Simulation summary

bimolecular oxidative-addition reaction between Mo(CH₂CHCHCH₂)₂(g) and NH₃(g) producing MoH(CH₂CHCHCH₂)₂(NH₂)(g) by ωB97X-D3(BJ) => Hirshfeld charge on Mo in the product 0.54 e
bimolecular oxidative-addition reaction between Mo(CH₂CHCHCH₂)₂(g) and CH₄(g) producing MoH(CH₂CHCHCH₂)₂(CH₃)(g) by ωB97X-D3(BJ) => Hirshfeld charge on Mo in the product 0.53 e
the gas-phase oxidative addition Mo(EtCp)2 + NH3 → MoH(EtCp)2(NH2) by ωB97X-D3(BJ) => Hirshfeld charge on Mo in the product 0.47 e
gas-phase oxidative addition MoCp2 + GeH4 → MoH(GeH3)Cp2 by ωB97X-D3(BJ) => Hirshfeld charge on Mo in the product 0.33 e